First-principles data

Pb3Mg2S4Se [C2/m, monoclinic] by LC-ωPBE+SOC -> calculated max. energy gap near EF 4.073 eV, calculated occupied-unoccupied gap 4.073 eV
In7P3As4 [R3m, rhombohedral], V_In^0 center (site 4 of 7), 42-atom supercell, elemental reference states by PBEsol (remark: doubtful) -> formation enthalpy 3.37 eV
Ti5Zr2HfN8 [R3m, rhombohedral], O_N center (site 6 of 8), with 12.5% oxygen by rSCAN -> average DOS within approximately ±0.4 eV of the Fermi level 0.402 states/eV per atom
PtIr2Fe [I-4m2, tetragonal] by PBEsol+DMFT -> long-time d-shell moment in the paramagnet (maximum over sites) 2.200 μ_B, maximum instantaneous local moment of a d shell 2.609 μ_B